## TeAsCl [#12]
PET-OMat-S+D3(BJ) (machine-learned potential) results
remark: without LO-TO splitting
ω_max(Γ): 225 cm-1

## YPt2Ge2 [P4/nmm]
WC results
density of states within about 0.2 eV of the Fermi energy: 0.549 states/eV per atom

## Ca4P2ClI [#166]
PET-MAD-S 1.6 (machine-learned potential) results
formation energy from the elements: -1.81 eV/atom

## CdI2-type silicon disulfide, shear strain of +6.75% between the [0001] and [11-20] directions
r2SCAN+D3(BJ) results
electron effective mass: 0.40 m_e

## ZnRu4Hf3 [#166], (0001) biaxial strain, ε_∥ = +3%, ε_⊥ = 0
GGA-PBEsol results
density of states within about 0.2 eV of the Fermi energy: 0.526 states/eV per atom
energy difference ΔE with respect to the unstrained lattice: 39.11 meV/atom
half-trace of the in-plane stress tensor (compression negative): 12.38 GPa

## Zn7CdO8 [#156]
vdW-DF-cx results
remark: doubtful: it includes the strain energy of another functional's geometry
formation energy from the elements: -1.54 eV/atom

## C4H6Te4 [#14]
r2SCAN+D3(BJ) results
volume per atom: 15.1 Å^3/atom

## Mo5W4Al [P4/mmm]
r²SCAN results
C33: 386.1 GPa
C44: 94.86 GPa
Poisson's ratio ν_H in the Hill approximation: 0.308
v_L (polycrystal): 5.589 km/s
transverse sound velocity v_t of the polycrystalline aggregate: 2.946 km/s
Debye temperature derived from elastic moduli: 391.9 K

## Al6GaNAs6 [#8]
MACE-MPA-0 (machine-learned potential) results
bulk elastic modulus: 76 GPa

## Co3RuNi4Si4 [P-1]
r²SCAN results
first-shell Si bond distance (max.): 2.842 angstrom

## Zn4HgS3Se2 [#44], -2.4% biaxial strain parallel to (100)
HSE results
first-shell Zn bond distance (max.): 2.444 angstrom
(100) out-of-plane strain: 2.025 %

## GaTiF6 [#148]
OFR2 results
volume per atom: 12.1 Å^3/atom